aqueous [GaBr(H2O)5]²⁺, octahedral, singlet; ωB97M-V/SMD//B3LYP-D4 with no outer waters; Ga-Br bond order (Wiberg): 0.85; lowest Ga–O(H2O) WBI: 0.36; maximum gallium–water bond order (Wiberg): 0.38